First-principles data

* CO<sub>2</sub> on a Si(100)-(2×1) slab whose dimers each hold one NH<sub>2</sub> and one H, with all NH<sub>2</sub> on the same side of the row, coverage 0.85 per nm², reacted: 1 of its O on 1 Si, its C on 1 Si, inserted into a surface bond, and in the surface 1 Si-Si bond opened: ωB97M-V//r2SCAN+rVV10 (remark: not checked against measurements; other products may be lower) reactive adsorption energy from the gas (negative if exothermic) -0.87 eV
* indium gallium zinc oxide (R3m, #160), iridium on the zinc site (Ir<sub>Zn</sub>), ordered approximant, 1e20 defects/cc, each with charge +3, excl. free-carrier scattering, directional avg.: r2SCAN + T-matrix and Boltzmann transport (remark: this method missed its lab check on dopants that give free carriers; the defect's scattering is probably a little low; the real, disordered material conducts heat much less well) κ<sub>L</sub> at 200 K 24.4 W/(m·K), κ<sub>L</sub> at 400 K 12.2 W/(m·K), κ<sub>L</sub> at 600 K 8.28 W/(m·K)
* germanium (Fd-3m, #227), interstitial fluorine atom at a 90° Shockley partial dislocation, Burgers vector 1/6⟨112⟩, line along ⟨110⟩, glide plane (111), core structure: glide set, with the single-period reconstruction, one defect per 16.1 Å of line: HSE06 on r2SCAN geometries (remark: the same calculation in r2SCAN missed its lab check in Si; the clean core has a lower form, which was corrected for; an electronic state is unsure) defect–dislocation binding energy at E<sub>F</sub> = E<sub>V</sub> + 0.04 eV, positive for attraction 0.80 eV, defect–dislocation binding energy at E<sub>F</sub> = E<sub>V</sub> + 0.61 eV, positive for attraction 0.63 eV
* Si<sub>4</sub>O<sub>5</sub>N<sub>2</sub>/Si(001) interface, Si atom (bonded to 1 H at 1.47 Å, 1 N at 1.71 Å and 2 Si at 2.33 to 2.35 Å; bonded to the added H; 1.2 Å into the Si from the interface) at interstitial H (charge 0; spin moment 1 μB; at the interface) in a stack: HSE06 ΔSCF (remark: atoms' shifts narrowly missed their lab check; one small model of the interface; the mean of any spin-split line; atoms move off their sites; the frozen core made Si's shifts 12% too large in test molecules) binding-energy shift of the Si 2p photoemission line from its mean position in the defect-free Si interior 0.44 eV
* Zn_2/GaAs(110) (clean surface), most stable structure that is 3D or stands on the surface: r2SCAN+rVV10 minimum Zn-Zn interatomic distance in the cluster 2.52 Å, distance to the nearest surface Ga atom 2.47 Å, cluster net charge from Bader analysis 0.32 e, Σm_Hirshfeld over the cluster atoms (spin only) 0.0 μB, energy to detach the cluster from the support with its shape held frozen (positive if bound) 1.56 eV
* theta-alumina (C2/m, #12), defect pair of fluorine on the oxygen site and gallium on the aluminum site (F<sub>O</sub>–Ga<sub>Al</sub>), charge 0, spin 1/2, on the Al site with 4 O at a mean 1.77 Å and the O site with 3 Al at a mean 1.83 Å, about Cs symmetry, nucleus: O with 2 Al at 1.74 to 1.82 Å and 1 Ga at 1.87 Å, 1.87 Å from the atom with the most spin, mean of 2 alike: r2SCAN on HSE06 geometries (remark: this charge is never the stable one) ¹⁷O quadrupolar coupling constant C<sub>Q</sub> 4.33 MHz, Voronoi spin population of the atom 0.074 electrons
* transition state of the gas-phase oxidative addition Cu(acac) + Si2H6 → Cu(SiH3)2(acac), singlet path; acac: acetylacetonate: ωB97X-D3(BJ) length of the breaking Si–Si bond 2.43 Å, breaking-bond Si-Si bond order (Mayer) 0.70, Cu-Si bond distance, shorter forming bond 2.33 Å, Mayer bond order of the shorter forming Cu-Si bond 0.48, TS Cu-Si distance (longer forming bond) 2.34 Å, Mayer bond order of the longer forming Cu–Si bond 0.47
* N<sub>2</sub> on 4H-SiC(0001) terminated by one H atom per surface Si atom, intact molecule, surface coverage 1.02 nm^-2: r2SCAN+rVV10 (remark: not checked against measurements) adsorption energy, negative when adsorption is favourable -0.07 eV
* beta-Ga2O3 (C2/m), Re on Ga's site, charge +2, spin 1, on the Ga site with 6 O at a mean 2.00 Å, about C1 symmetry, nucleus: Ga with 6 O at 1.90 to 2.19 Å, 3.18 Å from the atom with the most spin: r2SCAN on HSE06 geometries (remark: the isotropic part lacks core polarization; in a test radical the isotropic part was over 25% off the all-electron value) ⁶⁹Ga isotropic hyperfine coupling 57.3 MHz, Ga-69 dipolar hyperfine constant A<sub>dip</sub> (A∥ = A<sub>iso</sub> + 2A_dip) 1.70 MHz
* silica (P4<sub>1</sub>2<sub>1</sub>2, #92), α-cristobalite, uniaxial tension along [001], other stresses relaxed: DFT-r2SCAN (remark: past the first instability in r2SCAN) strain energy at 16.2% tensile strain 55.5 meV per atom, strain energy at 17.5% tensile strain 66.5 meV per atom, strain energy at 20% tensile strain 93.4 meV per atom, strain energy at 22.5% tensile strain 127.0 meV per atom, strain energy at 25% tensile strain 167.7 meV per atom, strain energy at 27.5% tensile strain 215.6 meV per atom
* IrF<sub>2</sub>* on Ir(100): rev-vdW-DF2 (remark: some starts fell apart, so it may be short-lived) shortest bond between an Ir atom of the adsorbate and an Ir atom of the surface 2.55 Å, longest Ir-F bond length in the adsorbate 1.93 Å
* the reaction PtCl2(CO)2* → PtCl(CO)2* + Cl* on Si-terminated PtSi(011) (axes b < a < c) precovered with 3.8 CH3 per nm², 1.58 nm² cell: rev-vdW-DF2 (remark: this method missed its lab check on clean surfaces' barriers; only an estimate, as no saddle converged; further bonds break past the saddle) saddle-point energy with respect to the gaseous reactant -1.58 eV